hexagonal ZnO (P63mc) with Mo substituting for 6.25% of the Zn atoms (2.6×10²¹ cm⁻³), neutral-dopant supercell, cell held at the pristine r2SCAN lattice, mirror-only site symmetry, spin-orbit coupling omitted by HSE06 on r²SCAN geometries (remark: this method missed its lab check; another form is close in energy, and other methods may prefer it) => optical effective mass of electrons m*_opt 0.603 m_0, plasma energy E_p without background dielectric screening 2.46 eV
GaN, Sc_Ga-F_N, overall spin moment 1 μB when the defect charge is +1, 0 μB when it is 0 by HSE06 (remark: one charge is never the lowest (negative U); it has rearranged away from the named sites; from an extrapolated curve; such barriers missed their lab check, and real ones can be far lower) => classical barrier to hole trapping by the defect in charge state 0, from configuration-coordinate curves 0.31 eV